{"formula": "EuCoOSe", "sg": "P63mc", "xc": "r²SCAN", "mean Bader charge (Eu) [e]": 1.66, "mean Bader charge (Co) [e]": 0.79, "mean Bader charge (O) [e]": -1.34, "mean Bader charge (Se) [e]": -1.11}
{"formula": "Al₃GaCu₄La₂", "sg": "P4̄m2, #115", "xc": "r²SCAN", "mean Bader basin volume (La) [Å³]": 22.1, "mean Bader basin volume (Cu) [Å³]": 21.4, "mean Bader basin volume (Ga) [Å³]": 18.6, "mean Bader basin volume (Al) [Å³]": 12.7}